{"formula": "amorphous HfO2 with 6.7 OH per nm²", "case": "reaction O-H* + SiMe2(NMe2)2 → O-SiMe2(NMe2)* + HNMe2 (SiMe2(NMe2)2 = bis(dimethylamino)dimethylsilane), 1.19 nm² cell, gas at 10 Pa", "xc": "transition-state theory on optB88-vdW//r²SCAN+rVV10", "remark": "r2SCAN+rVV10 missed its lab check on sticking probabilities; one patch of a glass that a learned potential made; other bonds change too", "log10 of the net rate per site in s⁻¹, ignoring competing reactions (150 °C)": 1.4, "log10 of the net rate per site in s⁻¹, ignoring competing reactions (250 °C)": 0.2, "log10 of the net rate per site in s⁻¹, ignoring competing reactions (350 °C)": -0.6, "log10 of the net rate per site in s⁻¹, ignoring competing reactions (450 °C)": -1.2}
{"formula": "clean TiN(100)", "case": "reaction MeSH → CH3S* + H* (by C-H scission, with the H going to the surface's N; MeSH = methanethiol), lateral cell area 1.16 nm², under 10 Pa of gas", "xc": "transition-state theory on rev-vdW-DF2//r²SCAN+rVV10", "remark": "this method missed its lab check on sticking probabilities; the product can fall back, so it assumes a further step that takes 1 s; with estimated vibrations", "log10 of the net rate per site in s⁻¹, ignoring competing reactions (150 °C)": -17.1, "log10 of the net rate per site in s⁻¹, ignoring competing reactions (250 °C)": -16.2, "log10 of the net rate per site in s⁻¹, ignoring competing reactions (350 °C)": -15.6, "log10 of the net rate per site in s⁻¹, ignoring competing reactions (450 °C)": -15.2}
{"formula": "clean W(110) surface", "case": "reaction AlEt3 → AlEt2* + Et* (AlEt3 = triethylaluminium) at a full inhibitor layer of aniline (bound by aniline → C6H6N* + ½ H2; 2.0 per nm²), lateral cell area 1.48 nm², under 10 Pa of gas", "xc": "transition-state theory on rev-vdW-DF2//r²SCAN+rVV10", "remark": "not checked against measurements; with estimated vibrations", "log10 of the net rate per site in s⁻¹, ignoring competing reactions (150 °C)": 4.4, "log10 of the net rate per site in s⁻¹, ignoring competing reactions (250 °C)": 4.3, "log10 of the net rate per site in s⁻¹, ignoring competing reactions (350 °C)": 3.3}
{"formula": "a-Si₃N₄ with 4.3 F/nm² and 4.3 NH/nm²", "case": "reaction SiMe3(NMe2) → SiMe3* + NMe2* (opening one of the surface's Si-N bonds; SiMe3(NMe2) = (dimethylamino)trimethylsilane), lateral cell area 1.16 nm², under 10 Pa of gas", "xc": "transition-state theory on ωB97M-V//r²SCAN+rVV10", "remark": "r2SCAN+rVV10 missed its lab check on sticking probabilities; its edge-sharing tetrahedra may be unusually reactive; one patch of a glass that a learned potential made; the product can fall back, so it assumes a further step that takes 1 s; the saddle covers only part of the step; the slab has a lower form; with estimated vibrations", "log10 of the net rate per site in s⁻¹, ignoring competing reactions (150 °C)": -7.6, "log10 of the net rate per site in s⁻¹, ignoring competing reactions (250 °C)": -9.1, "log10 of the net rate per site in s⁻¹, ignoring competing reactions (350 °C)": -10.3, "log10 of the net rate per site in s⁻¹, ignoring competing reactions (450 °C)": -11.1}
{"formula": "SiOCH, modeled as methylated amorphous SiO₂ with 2.8 Si-CH₃ and 1.4 OH per nm²", "case": "reaction PhSH → SPh* + H* (by S-H scission, opening one of the surface's Si-O bonds; PhSH = benzenethiol), lateral cell area 1.45 nm², under 10 Pa of gas", "xc": "transition-state theory on HSE06-D3(BJ)//r²SCAN+rVV10", "remark": "r2SCAN+rVV10 missed its lab check on sticking probabilities; one patch of a glass that a learned potential made; the saddle may be that of another motion; the slab may have a lower form; with estimated vibrations", "log10 of the net rate per site in s⁻¹, ignoring competing reactions (150 °C)": -17.5, "log10 of the net rate per site in s⁻¹, ignoring competing reactions (250 °C)": -14.4, "log10 of the net rate per site in s⁻¹, ignoring competing reactions (350 °C)": -12.2, "log10 of the net rate per site in s⁻¹, ignoring competing reactions (450 °C)": -10.7}
{"formula": "clean Mo(110) surface", "case": "reaction HexSH → C6H13S* + H* (by S-H scission; HexSH = hexanethiol), lateral cell area 1.12 nm², under 10 Pa of gas", "xc": "transition-state theory on optB88-vdW//r²SCAN+rVV10", "remark": "r2SCAN+rVV10 missed its lab check on sticking probabilities; an upper limit; no saddle was found", "log10 of the net rate per site in s⁻¹, ignoring competing reactions (150 °C)": 4.4, "log10 of the net rate per site in s⁻¹, ignoring competing reactions (250 °C)": 4.3, "log10 of the net rate per site in s⁻¹, ignoring competing reactions (350 °C)": 4.3, "log10 of the net rate per site in s⁻¹, ignoring competing reactions (450 °C)": 4.3}
{"formula": "clean Ru(0001) surface", "case": "reaction Hf(NEtMe)4 → Hf(NEtMe)3* + NEtMe* (Hf(NEtMe)4 = tetrakis(ethylmethylamido)hafnium) at a full inhibitor layer of acetic acid (bound by AcOH → C2H3O2* + ½ H2; 7.6 per nm²), lateral cell area 1.57 nm², under 10 Pa of gas", "xc": "transition-state theory on r²SCAN+rVV10", "remark": "not checked against measurements; a surface atom is drawn up, over an unknown barrier; from a constrained structure, not a true saddle; its electronic state is in doubt; the final products' energy is unknown; with estimated vibrations", "log10 of the net rate per site in s⁻¹, ignoring competing reactions (150 °C)": -72.8, "log10 of the net rate per site in s⁻¹, ignoring competing reactions (250 °C)": -60.2, "log10 of the net rate per site in s⁻¹, ignoring competing reactions (350 °C)": -51.6}
{"formula": "bare C54 TiSi₂(001) surface", "case": "reaction [C2H5O]* + HfCl4 → Cl* + [C2H5O]HfCl3 at a full inhibitor layer of ethanol (bound by EtOH → C2H5O* + H*; 5.1 per nm²), lateral cell area 1.57 nm², under 10 Pa of gas", "xc": "transition-state theory on r²SCAN+rVV10", "remark": "not checked against measurements; the slab has a lower form; with estimated vibrations", "log10 of the net rate per site in s⁻¹, ignoring competing reactions (150 °C)": -5.2, "log10 of the net rate per site in s⁻¹, ignoring competing reactions (250 °C)": -4.4, "log10 of the net rate per site in s⁻¹, ignoring competing reactions (350 °C)": -3.7}
{"formula": "clean Cu(111) surface", "case": "reaction 2 CH3S* → (CH3S)2 at a full inhibitor layer of methanethiol (bound by MeSH → CH3S* + ½ H2; 6.1 per nm²), supercell area of 1.48 nm²", "xc": "transition-state theory on rev-vdW-DF2//r²SCAN+rVV10", "remark": "r2SCAN+rVV10 missed its lab check on layers' densities and losses; with estimated vibrations", "log10 of the net rate per site in s⁻¹, ignoring competing reactions (150 °C)": -8.3, "log10 of the net rate per site in s⁻¹, ignoring competing reactions (250 °C)": -3.4, "log10 of the net rate per site in s⁻¹, ignoring competing reactions (350 °C)": -0.2, "log10 of the net rate per site in s⁻¹, ignoring competing reactions (450 °C)": 2.1}
{"formula": "amorphous Al2O3 with 7.2 OH per nm², carrying the product of O-H* + Ru(PhEt)(Et-chd) → O-Ru(PhEt)(Et-chd·H)*", "case": "reaction Ru(PhEt)(Et-chd·H)* + H2 → Ru(Et-chd·H)(H2)* + PhEt (with further changes of bonds), 1.11 nm² cell, gas at 10 Pa", "xc": "transition-state theory on optB88-vdW//r²SCAN+rVV10", "remark": "not checked against measurements; a higher saddle may lie on the way; a lower path may exist; one patch of a glass that a learned potential made; other bonds change too; the slab has a lower form", "log10 of the net rate per site in s⁻¹, ignoring competing reactions (150 °C)": 1.4, "log10 of the net rate per site in s⁻¹, ignoring competing reactions (250 °C)": 1.8, "log10 of the net rate per site in s⁻¹, ignoring competing reactions (350 °C)": 2.2, "log10 of the net rate per site in s⁻¹, ignoring competing reactions (450 °C)": 2.4}
{"formula": "amorphous Si2N2O with 1.7 NH2, 3.4 OH and 3.4 NH per nm²", "case": "reaction O-H* + SiMe3(NMe2) → O-SiMe3* + HNMe2 (SiMe3(NMe2) = (dimethylamino)trimethylsilane), 1.18 nm² cell, gas at 10 Pa", "xc": "transition-state theory on optB88-vdW//r²SCAN+rVV10", "remark": "r2SCAN+rVV10 missed its lab check on sticking probabilities; its edge-sharing tetrahedra may be unusually reactive; one patch of a glass that a learned potential made; the slab has a lower form", "log10 of the net rate per site in s⁻¹, ignoring competing reactions (150 °C)": 1.3, "log10 of the net rate per site in s⁻¹, ignoring competing reactions (250 °C)": 0.6, "log10 of the net rate per site in s⁻¹, ignoring competing reactions (350 °C)": 0.1, "log10 of the net rate per site in s⁻¹, ignoring competing reactions (450 °C)": -0.3}
{"formula": "a-TiO₂ slab with 4.1 surface OH per nm²", "case": "reaction O-H* + Mo(cht)(CO)3 → O-Mo(CO)3(cht·H)* (Mo(cht)(CO)3 = tricarbonyl(cycloheptatriene)molybdenum), lateral cell area 1.46 nm², under 10 Pa of gas", "xc": "transition-state theory on rev-vdW-DF2//r²SCAN+rVV10", "remark": "this method missed its lab check on sticking probabilities; one patch of a glass that a learned potential made; the product can fall back, so it assumes a further step that takes 1 s", "log10 of the net rate per site in s⁻¹, ignoring competing reactions (150 °C)": -7.3, "log10 of the net rate per site in s⁻¹, ignoring competing reactions (250 °C)": -8.9, "log10 of the net rate per site in s⁻¹, ignoring competing reactions (350 °C)": -9.9, "log10 of the net rate per site in s⁻¹, ignoring competing reactions (450 °C)": -10.6}